DFT results

## 4H-silicon carbide, pair made of a C interstitial and Al incorporated on the Si sublattice (C_i–Al_Si), 4H structure, charge state -1, at the silicon site coordinated by 4 C at 1.88 to 1.89 Å and the carbon site coordinated by 4 Si at 1.88 to 1.90 Å
r2SCAN meta-GGA results
remark: such values missed their lab check
initial-state C 1s binding-energy shift from the perfect crystal (one atom 1.1 Å from the defect's centre): -0.40 eV
initial-state C 1s binding-energy shift from the perfect crystal (one atom 1.4 Å from the defect's centre): -0.36 eV
initial-state C 1s binding-energy shift from the perfect crystal (one atom 2.2 Å from the defect's centre): -0.86 eV
initial-state C 1s binding-energy shift from the perfect crystal (one atom 2.5 Å from the defect's centre): -0.80 eV
initial-state C 1s binding-energy shift from the perfect crystal (one atom 2.6 Å from the defect's centre): -0.88 eV
initial-state C 1s binding-energy shift from the perfect crystal (one atom 2.9 Å from the defect's centre): -0.57 eV